| compound | space group | case | theory | remark | energy of formation [eV per atom] |
|---|---|---|---|---|---|
| Au2Rh2Sr4CN | I4/mmm | - | GAM | - | -0.2 |
| Al3RhSc3Si2 | P-62m | - | SevenNet-l3i5 (machine-learned potential) | - | -0.8 |
| Ca2Pd6Ga | C2/m | - | DFT-LDA | doubtful: it includes the strain energy of another functional's geometry | -0.6 |
| CdCa2I6 | C2/m | two-dimensional structure, number of layers: 1 | rVV10 | - | -1.5 |